Crystal, Case, Functional, Remark, Result
N vacancy with added OH near the interface of Si3N4 on the polar faces of GaN, "1.4 Å into the GaN from interface 1, the Ga face, (0001), of GaN against Si3N4", HSE, one site in one model; a lower state of another sort isn't counted; the passivant doesn't stay bonded at the defect; not checked against measurements, binding energy (positive if bound) relative to a free OH radical (Fermi level at the CBM of GaN) 5.25 eV
"near-interface Ga dangling bond (3 × N back bonds) with OH added, Si3N4 on polar Al0.25Ga0.75N faces", "0.6 Å into the Al0.25Ga0.75N from interface 1, the metal face, (0001), of Al0.25Ga0.75N against Si3N4", HISS, "one site in one model; the defect moves or rebonds away from this site; the site was built around H, so may be tight; a lower structure may be missing; the passivant also bonds to other atoms; its depth differs with its charge; not checked against measurements", binding energy (positive if bound) relative to a free OH radical (Fermi level at the CBM of Al0.25Ga0.75N) 3.84 eV